DFT results

According to r2SCAN + T-matrix and Boltzmann transport, Ni on Ga's site in zinc-blende GaAs (F-43m) (charge -1, 2 unpaired electrons, no free-carrier scattering, 1e20 defects/cm³) (remark: this method missed its lab check on dopants that give free carriers; the defect's scattering is probably a little low; leaves out scattering by the defect's spin or reorientation) has a lattice thermal conductivity at 300 K with a boundary scattering length of 20 nm of 5.83 W m⁻¹ K⁻¹, a lattice thermal conductivity at 300 K with a boundary scattering length of 100 nm of 10.9 W m⁻¹ K⁻¹ and a lattice thermal conductivity at 300 K with a boundary scattering length of 1000 nm of 16.2 W m⁻¹ K⁻¹. According to r2SCAN, Pbcn-phase HfO2 with Si substituting 6.25% of the cations (polar-phase (001) in-plane lattice, ε∥ = 0%, this phase in its lowest-energy epitaxial orientation, single quasirandom Hf30Si2O64 supercell) (remark: not checked against measurements) has a ΔE vs. polar Pca21 film of 50.7 meV per formula unit. At the rev-vdW-DF2 level, the surface reaction SiH3N(CH3)2_ads → N(CH3)2_ads + SiH3_ads on Mo5Si3(110), Si termination (remark: not checked against measurements) shows a reaction energy at infinite separation of the adsorbed species of -0.88 eV. According to scalar-relativistic LDA, an isolated neutral Ba–Ir atom pair (lowest electronic state obtained, classical binary collision, repulsive part of the potential only, energy in the centre-of-mass frame) (remark: not checked against measurements) has a transport cross section at 100 eV of 5.45 Å², a transport cross section at 300 eV of 3.75 Å², a transport cross section at 1000 eV of 2.23 Å² and a transport cross section at 3000 eV of 1.26 Å².